Calculated properties

r2SCAN run on Cs4Cu2Cd5S8 [Pban, #50] finished: shear modulus of elasticity = 11 GPa, elastic modulus = 29 GPa